Simulation summary

AlCdSbS (R3m)
functional: DFT-r2SCAN
me*: 0.16 m_0

RbKCdTe (F-43m)
functional: DFT-r2SCAN
me*: 0.38 m_0